First-principles data

[HSE06 hybrid DFT] gallium arsenide (GaAs), vacancy on the arsenic sublattice paired with oxygen on the arsenic site (remark: the host may rearrange around O_As–v_As(0); O_As–v_As can rearrange into a lower defect): magnetic moment (q = 0) = 0 μ_B